Calculated properties

Q: What does DFT-PBEsol give for K3NaMoWO8 [P3m1] (remark: doubtful: the cell and its end members may not have kept one structure)?
A: The E$_{mix}$ (ref. K$_3$NaMo$_2$O$_8$ and K$_3$NaW$_2$O$_8$, both P$\bar{3}$m1) is 0.075 meV atom⁻¹.